Computed values

1. C13H10Cl2O3S in P-1, triclinic: r2SCAN+rVV10 mean Bader charge (C) 0.03 e, mean Bader charge (H) 0.08 e, mean Bader charge (O) -1.32 e, mean Bader charge (S) 3.17 e, mean Bader charge (Cl) -0.22 e
2. MnZn2H5 in Imm2, orthorhombic: r2SCAN mean Bader charge (Mn) 0.49 e, mean Bader charge (Zn) 0.73 e, mean Bader charge (H) -0.39 e
3. Ba3AgO in C2/m, monoclinic: r2SCAN+rVV10 mean Bader charge (Ba) 1.08 e, mean Bader charge (Ag) -1.76 e, mean Bader charge (O) -1.49 e
4. SrCaNi in P2_1/m, monoclinic: r2SCAN+rVV10 mean Bader charge (Sr) 1.02 e, mean Bader charge (Ca) 0.54 e, mean Bader charge (Ni) -1.56 e
5. Hf5TiN5 in C2/m: r2SCAN mean Bader charge (Hf) 1.63 e, mean Bader charge (Ti) 1.74 e, mean Bader charge (N) -1.98 e
6. KZnScS3 in Cmcm, orthorhombic: r2SCAN mean Bader charge (K) 0.85 e, mean Bader charge (Zn) 0.86 e, mean Bader charge (Sc) 1.89 e, mean Bader charge (S) -1.20 e
7. CaMnRh in P4/nmm: r2SCAN mean Bader charge (Ca) 1.31 e, mean Bader charge (Mn) 0.52 e, mean Bader charge (Rh) -1.83 e
8. PaHg in P-6m2: r2SCAN mean Bader charge (Pa) 0.55 e, mean Bader charge (Hg) -0.55 e
9. Y2PtAu in Amm2, orthorhombic: r2SCAN mean Bader charge (Y) 1.74 e, mean Bader charge (Pt) -1.87 e, mean Bader charge (Au) -1.62 e
10. LaAu2Sn in P6_3/mmc, hexagonal: r2SCAN mean Bader charge (La) 1.69 e, mean Bader charge (Au) -0.92 e, mean Bader charge (Sn) 0.15 e
11. K3Hg3(SO3)2Br5 in Pnma, orthorhombic: r2SCAN mean Bader charge (K) 0.90 e, mean Bader charge (Hg) 0.64 e, mean Bader charge (S) 3.08 e, mean Bader charge (Br) -0.47 e, mean Bader charge (O) -1.41 e
12. V6WRe in P4/mmm, tetragonal: r2SCAN mean Bader charge (V) 0.57 e, mean Bader charge (W) -1.45 e, mean Bader charge (Re) -1.95 e
13. MnPd6Ga5 in Cmmm, orthorhombic: r2SCAN mean Bader charge (Mn) 0.90 e, mean Bader charge (Pd) -0.61 e, mean Bader charge (Ga) 0.55 e
14. VCr5Ir6 in Immm, orthorhombic: r2SCAN mean Bader charge (V) 1.31 e, mean Bader charge (Cr) 0.95 e, mean Bader charge (Ir) -1.01 e
15. Sr2BiAs2 in P4/mbm: r2SCAN+rVV10 mean Bader charge (Sr) 1.39 e, mean Bader charge (Bi) 0.01 e, mean Bader charge (As) -1.40 e
16. Ta4Rh5Ir4 in I4/m, tetragonal: r2SCAN mean Bader charge (Ta) 1.59 e, mean Bader charge (Rh) -0.59 e, mean Bader charge (Ir) -0.85 e